First-principles data

Q: What does r2SCAN ΔSCF give for the metal atom (of those within 4 Å) whose 1s level changes most at interstitial H (charge +1) in amorphous In-Ga-Zn oxide (In:Ga:Zn = 1:1:4) (remark: not checked against measurements; a learned potential made the glass; some sites include a lasting rearrangement of the glass)?
A: The scatter (1σ) of the core-level Zn 2p binding-energy shift (over 8 sites where that is Zn) is 0.44 eV.

Q: What does HSE06 ΔSCF on r2SCAN geometries give for a metal with a share of the trapped electrons at interstitial H (charge -1; with two electrons trapped on metals) in amorphous InGaZnO₄ quenched at 270 K/ps (remark: not checked against measurements; a learned potential made the glass; most sites may ionize in a larger cell; some sites include a lasting rearrangement of the glass; most sites are probably less stable than at charge +1)?
A: The scatter (1σ) of the core-level Zn 2p binding-energy shift (over 7 sites where that is Zn) is 0.39 eV.

Task: estimate the r2SCAN ΔSCF result for a metal with a share of the trapped electrons at an O vacancy holding one H (charge -1; with two electrons trapped on metals) in amorphous In-Ga-Zn oxide (In:Ga:Zn = 5:1:6) (remark: not checked against measurements; a learned potential made the glass; most sites may ionize in a larger cell; most sites are probably less stable than at charge +1).
Answer: scatter (1σ) of the core-level Zn 2p binding-energy shift (over 5 sites where that is Zn) 0.19 eV

Task: estimate the r2SCAN ΔSCF result for the metal atom (of those within 4 Å) whose 1s level changes most at an O vacancy (charge +2) in amorphous mixed oxide of indium, gallium and zinc in the atomic proportions 1:3:2 (remark: not checked against measurements; a learned potential made the glass; most sites include a lasting rearrangement of the glass).
Answer: scatter (1σ) of the core-level Zn 2p binding-energy shift (over 9 sites where that is Zn) 0.61 eV